Calculated properties

Calculations on the H_i-Zn_Si associate in diamond cubic Si (charge 0, spin 1/2, about C1 symmetry, nucleus: Si with 3 Si at 2.32 to 2.35 Å and 1 Zn at 2.39 Å, with the most spin) with DFT-HSE06 (remark: probably depends on the cell's size) yield a spin-up minus spin-down electron count in the atom's Voronoi cell of 0.182 electrons, a PAW-sphere s spin population of the atom of 0.007 electrons, a p-orbital spin population in the atom's PAW sphere of 0.078 electrons and a Nd↑ − Nd↓ in the atom's PAW sphere of 0.002 electrons.